{"formula": "gas-phase reaction SnF2(OH)2 → SnF2(OH) + OH", "xc": "a collision-limit estimate on CCSD(T)//PBE0-D3(BJ)", "remark": "not checked against measurements", "common logarithm of an upper bound on the high-pressure-limit rate constant in s⁻¹ at 200 °C": -22.7, "common logarithm of an upper bound on the high-pressure-limit rate constant in s⁻¹ at 300 °C": -15.6, "common logarithm of an upper bound on the high-pressure-limit rate constant in s⁻¹ at 400 °C": -10.6}
{"formula": "Ruddlesden-Popper Sr4Ti3O10", "case": "(001) film at +2% biaxial strain, space group Aea2, the ideal Ruddlesden-Popper cell's axes a ≤ b", "xc": "r2SCAN+rVV10", "remark": "not checked against measurements; the cell is polar, so this may be a frozen ferroelectric's response", "polarization estimated from nominal ionic charges [μC cm⁻²]": 16.3}
{"formula": "reaction Al(Cp)* → Al* + (Cp)* on Al-terminated θ-CuAl2(001) precovered with 10.9 Al per nm²", "case": "1.46 nm² surface supercell", "xc": "optB88-vdW//rev-vdW-DF2", "remark": "this method puts whole depositions too far uphill; the surface itself rearranges; an adsorbed state may be short-lived", "surface reaction energy ΔE, each adsorbate in its own cell [eV]": -0.14}
{"formula": "oxygen vacancy in amorphous indium–zinc oxide (In:Zn atomic ratio 1:2)", "case": "156-atom cell, configuration 3", "xc": "DD-PBE0 + transition-state theory with r2SCAN prefactors", "remark": "a learned potential made the glass; not checked against measurements", "diffusion activation energy of the defect (charge state +2, 100–400 °C) [eV]": 1.33, "log₁₀(D₀ / cm² s⁻¹) for charge state +2, 100–400 °C": -1.7}
{"formula": "ZnInGaO4 (zinc indium gallium oxide)", "sg": "R3m, rhombohedral", "case": "Ca replacing In", "xc": "DD-RSH-CAM", "remark": "a lower state may be missing; a further charge may be stable; this method missed its lab check", "lowest stable defect charge state [e]": -1}
{"formula": "interstitial hydrogen in amorphous indium gallium zinc oxide (In:Ga:Zn = 4:2:3)", "xc": "HISS", "remark": "a learned potential made the glass; not checked against measurements; some of its traps are shallow in r2SCAN, and may ionise in a larger cell", "site-to-site standard deviation of the +1/-1 thermodynamic transition level [eV]": 0.27, "standard deviation of the (+1/-1) charge transition level over sites, after any downhill hop in each charge state [eV]": 0.24}
{"formula": "polar orthorhombic (Pca21) Hf0.5Zr0.5O2 with La on 12.5% of the cation sites and compensating vacancies on 3.12% of the O sites", "case": "single-domain (111) epitaxial film at +2% in-plane biaxial strain, single Hf14Zr14La4O62 SQS, 1 ∥ long axis, 3 ∥ polarization defined relative to the fluorite phase", "xc": "DFT-PBEsol", "remark": "not checked against measurements; the polar phase is strongly distorted", "piezoelectric coefficient e33 [C/m2]": -0.65, "piezoelectric coefficient e31 [C/m2]": -1.83, "piezoelectric coefficient e32 [C/m2]": -1.66, "piezoelectric coefficient e15 [C/m2]": -0.26, "piezoelectric coefficient e24 [C/m2]": 0.68}
{"formula": "dissociative (e,2e) reaction of gas-phase MoO2H leading to neutral Mo(O)H and the O⁺ ion", "xc": "CCSD(T)//ωB97X-D3(BJ)", "remark": "not checked against measurements; a large triples correction", "0 K thermochemical limit for the reaction [eV]": 20.07}
{"formula": "gas-phase reaction Pb(OH)4 → Pb(OH)3 + OH", "xc": "CCSD(T)//PBE0-D3(BJ)", "remark": "not checked against measurements", "bond dissociation enthalpy, ΔH_298 [kJ mol⁻¹]": 253.0}
{"formula": "hydrogenated a-SiC containing 42 atom % H (Si40C44H60 supercell)", "case": "one Cl2 molecule, guest in the most stable position of one cell, its centre 2.67 Å from the nearest atom of the empty glass, nearest guest–host pair Cl–H at 2.07 Å", "xc": "r2SCAN on r2SCAN+rVV10 geometries", "remark": "not checked against measurements; the glass is a bond-switching model; for the intact gas, which may also react with the glass", "insertion energy (from the gas phase, negative when bound) [eV]": -0.04}
{"formula": "180° polarization domain wall on (21-30) in wurtzite-structure InN", "case": "IDB* structure, kink-kink separation 2.5 cells, kink-mediated wall motion using the existing kinks", "xc": "DFT-r2SCAN", "remark": "not checked against measurements; one structure has almost no gap", "wall energy [mJ/m²]": 236.2, "Ea for one-step motion of the whole domain wall, per unit area [mJ/m²]": 134.3}
{"formula": "the gas-phase reaction RhF3 → RhF2 + F", "xc": "r2SCAN+rVV10//PBE0-D3(BJ)", "remark": "not checked against measurements", "reaction enthalpy at 298 K [kJ mol⁻¹]": 305.3}
{"formula": "threefold-coordinated Ga atom with one dangling bond and three N neighbours, near the interface between SiO2 and the polar faces of Al0.25Ga0.75N", "case": "0.6 Å into the Al0.25Ga0.75N from interface 1, the metal face, (0001), of Al0.25Ga0.75N against SiO2, total charge 0, reaction: Ga• + H2 → Ga-H + H", "xc": "LC-ωPBE + transition-state theory with a kT/h prefactor", "remark": "one path at one site in one model; the H2 is bound to the site; the released atom ends up bonded, not free; not checked against measurements", "log10 kf (kf in s⁻¹, ZPE-corrected) at 125 °C": 2.1, "log10 kf (kf in s⁻¹, ZPE-corrected) at 400 °C": 6.8, "log10 of the ZPE-corrected reverse rate constant in s⁻¹ at 125 °C": 2.9, "log10 of the ZPE-corrected reverse rate constant in s⁻¹ at 400 °C": 7.2}
{"formula": "GaF3(01-12) slab with one more GaF3 unit", "case": "reaction Ga* + 3 F* + 2 Hhfac(g) → GaF(hfac)2(g) + 2 HF(g) at the added Ga atom (originally bonded to 6 F), surface unit cell of 2.01 nm²", "xc": "rev-vdW-DF2//r2SCAN+rVV10", "remark": "r2SCAN+rVV10 missed its lab check on which materials etch", "overall ΔE per removed atom [eV]": 1.37}
{"formula": "reaction of H3O⁺(aq) with the SiO2 model cluster SiF3-OSiF3 that hydrolyzes the Si–O bond", "case": "plus 3 explicit H2O, etchant conc. 1 M, proceeding associatively on a path other than the lowest found", "xc": "LC-ωPBE-D3(BJ)/SMD//B3LYP-D4", "remark": "this method missed its lab check; the vibrations don't confirm a saddle; probably too high, as the hydronium must stay beside the bond", "ΔG‡ at 25 °C (maximum rise in G from the reactants or any prior minimum) [kJ mol⁻¹]": 66.9}
{"formula": "otherwise H-passivated Si(001)-2×1 surface", "case": "reaction SiHCl(g) → SiHCl* (addition to dangling bonds; the Si atom bridges the two sites) at the two atoms of one dimer (bare Ge and bare Ge), surface cell area 2.36 nm²", "xc": "RPBE//r2SCAN+rVV10", "remark": "r2SCAN+rVV10 missed its lab check on barriers; a barrierless path may exist", "forward reaction barrier from the adsorbed state [eV]": 0.16, "ETS relative to separated reactants [eV]": -1.02}
{"formula": "tetragonal P42/nmc HfO2 with Y substituting 6.25% of the cation sites and charge-compensating vacancies on 1.56% of the O sites", "case": "Hf30Y2O63 SQS supercell, one configuration, matched to the polar phase's (001) plane at +2% biaxial strain, own lowest-energy orientation", "xc": "DFT-PBEsol", "remark": "not checked against measurements; the tetragonal cell is distorted, and is tetragonal only on average", "computed band gap (counting any defect levels) [eV]": 4.39}
{"formula": "gas-phase protolysis SiH3N(CH3)2 + N2H4 → SiH2(N(CH3)2)(NHNH2) + H2", "xc": "transition-state theory with Eckart tunneling on ωB97M-V//ωB97X-D3(BJ)", "remark": "this method missed its lab check on rates", "log10(k∞/cm³ molecule⁻¹ s⁻¹) at 100 °C": -33.0, "log10(k∞/cm³ molecule⁻¹ s⁻¹) at 200 °C": -29.3, "log10(k∞/cm³ molecule⁻¹ s⁻¹) at 300 °C": -26.8, "log10(k∞/cm³ molecule⁻¹ s⁻¹) at 400 °C": -25.0}
{"formula": "Ga-Zn-O in the amorphous phase (Ga:Zn at. ratio 1:1)", "case": "O atom (bonded to 2 Ga and 1 Zn; 3.82 Å from the defect) at interstitial H (charge +1; as a hydroxyl; nearest metals Zn at 2.3 Å, Zn at 2.4 Å, Zn at 2.5 Å, Zn at 2.8 Å and Zn at 3.2 Å)", "xc": "LAK on r2SCAN geometries", "remark": "such values missed their lab check; a learned potential made the glass", "C_Q(¹⁷O) [MHz]": 4.95}
{"formula": "gas-phase protolysis Si(CH3)3(N(CH3)2) + CH3OH → Si(CH3)2(N(CH3)2)(OCH3) + CH4", "xc": "transition-state theory with Eckart tunneling on r2SCAN-D4//ωB97X-D3(BJ)", "remark": "the same calculation in ωB97M-V missed its lab check on rates", "log10(k∞/cm³ molecule⁻¹ s⁻¹) at 100 °C": -38.1, "log10(k∞/cm³ molecule⁻¹ s⁻¹) at 200 °C": -33.3, "log10(k∞/cm³ molecule⁻¹ s⁻¹) at 300 °C": -30.1, "log10(k∞/cm³ molecule⁻¹ s⁻¹) at 400 °C": -27.8}
{"formula": "gaseous AlBrI2", "case": "10 Pa in 100 Pa of N2", "xc": "unimolecular rate theory on ωB97M(2)//PBE0-D3(BJ)", "remark": "the same calculation in ωB97M-V missed its lab check on main-group rates", "log10(k_max / s⁻¹) for total one-step unimolecular decomposition at 100 °C, with k_max an upper bound": -31.6, "log10(k_max / s⁻¹) for total one-step unimolecular decomposition at 200 °C, with k_max an upper bound": -22.3, "log10(k_max / s⁻¹) for total one-step unimolecular decomposition at 300 °C, with k_max an upper bound": -16.4, "log10(k_max / s⁻¹) for total one-step unimolecular decomposition at 400 °C, with k_max an upper bound": -12.2}
{"formula": "In-Ga-O in the amorphous phase (In:Ga at. ratio 2:1)", "case": "In atom (bonded to 5 O; 3.54 Å from the defect) at an O vacancy (charge +2; the missing O was bonded to 1 In and 2 Ga; nearest metals Ga at 2.1 Å, In at 2.4 Å, Ga at 2.6 Å, In at 3.3 Å and In at 3.3 Å)", "xc": "DFT-r2SCAN", "remark": "such values missed their lab check, which had only other elements; a learned potential made the glass", "¹¹⁵In NMR quadrupolar coupling parameter C_Q [MHz]": 213, "ηQ": 0.48}
{"formula": "H_i defect in amorphous In-Ga oxide, cation ratio In:Ga = 1:1", "case": "180-atom cell, configuration 1", "xc": "HSE06 (relaxed in HSE06) + transition-state theory with r2SCAN prefactors", "remark": "a learned potential made the glass; the activation energy is too high, to judge by measurements; the highest saddle's energy is only estimated", "log10 D (cm²/s) at 100 °C, q = +1": -20.6, "log10 D (cm²/s) at 200 °C, q = +1": -16.5, "log10 D (cm²/s) at 300 °C, q = +1": -13.8, "log10 D (cm²/s) at 400 °C, q = +1": -12.0}
{"formula": "rock-salt MgO with 3 Be for Mg in 16 formula units", "case": "lowest arrangement found, stress-free", "xc": "DFT (LDA)", "remark": "not checked against measurements", "energy with respect to 0.812 rock-salt MgO + 0.188 wurtzite BeO [meV per formula unit]": 234.5}
{"formula": "polar orthorhombic (Pca21) ZrO2 with Sr on 3.12% of the cation sites and compensating vacancies on 1.56% of the O sites", "case": "single-domain (001) epitaxial film at 0% in-plane biaxial strain, single Zr31SrO63 SQS, 1 ∥ long axis, 3 ∥ polarization defined relative to the fluorite phase", "xc": "DFT-r2SCAN", "remark": "not checked against measurements", "d33,f (clamped film, out-of-plane) [pm/V]": -3.85}
{"formula": "bare, unpassivated (001) surface of the monoclinic polymorph of HfO2", "case": "surface Hf atom (bonded to 6 O; 0.9 Å below the adsorbate-free surface's top heavy atom) beside reacted acetylacetone (enol) (split into C5H7O2 (on Hf) and H (on O)), adsorbed at an areal density of 0.95/nm²", "xc": "HSE06 ΔSCF on r2SCAN+rVV10 geometries", "remark": "its lab check passed, but had no case like this; the surface is metastable, as it has a lower form; other products may be lower; less sure for a transition metal in a compound", "Hf 4f7/2 CLS relative to the substrate component [eV]": -0.08}
{"formula": "gaseous GeCl(OH)2", "case": "name: chlorodihydroxogermanium", "xc": "ωB97M-V//ωB97X-D3(BJ)", "remark": "not checked against measurements", "VIE [eV]": 9.24, "adiabatic ionization energy (AIE) [eV]": 7.98, "vertical EA [eV]": 2.05, "EA_ad [eV]": 3.13, "VDE (anion) [eV]": 3.99}
{"formula": "H-covered Si(001)-2×1 with rebonded SB steps", "case": "reaction Cl(g) + H* → HCl(g) (abstraction by a radical) at a surface Si atom that is rebonded to a step, 4.73 nm² cell", "xc": "HSE06-D3(BJ)//r2SCAN+rVV10 with a ωB97M-V cluster correction", "remark": "r2SCAN+rVV10 missed its lab check on barriers; no saddle was found; the barrier from the intact adsorbed state is unknown; the path is probably at a poor site", "ΔE‡_overall, largest rise from any state to a subsequent one, desorption step included [eV]": 0.15}
{"formula": "diamond cubic Si", "sg": "Fd-3m", "case": "In on Si's site next to Se on Si's site, charge +1, atom: Si with 3 Si at 2.34 to 2.36 Å and 1 Se at 2.45 Å, 2.5 Å from the defect", "xc": "HSE06 ΔSCF on r2SCAN geometries", "remark": "such values missed their lab check; one k-point can split like atoms by about 0.3 eV; the frozen core may make Si's shifts 10 to 20% too large", "EB(Si 2p) − EB(Si 2p, perfect crystal) [eV]": 1.24}
{"formula": "polar orthorhombic (Pca21) Hf0.5Zr0.5O2 with Al on 6.25% of the cation sites and compensating vacancies on 1.56% of the O sites", "case": "Hf15Zr15Al2O63 SQS supercell, one configuration, matched to the polar phase's (111) plane at +2% biaxial strain, own lowest-energy orientation", "xc": "HSE06 on r2SCAN+rVV10 geometries", "remark": "not checked against measurements", "offset of the highest occupied level from that of the polar Pca2_1 film, aligned at the anions [eV]": 0.00, "conduction-band-minimum shift from the polar Pca21 film's value, anion-aligned [eV]": 0.00}
{"formula": "B20 RhSi", "sg": "P213, cubic", "xc": "TASK", "remark": "not checked against measurements", "spin-summed Fermi surface area [Å⁻²]": 3.97, "Fermi velocity averaged over the Fermi surface [×10⁵ m/s]": 3.58, "DOS at EF [states/(eV atom)]": 0.117}
{"formula": "the reaction CC(O)CHCO* → OCCHCO* + C* on Ru(10-11)", "xc": "RPBE//rev-vdW-DF2", "reaction barrier measured from the adsorbed reactant [eV]": 0.49}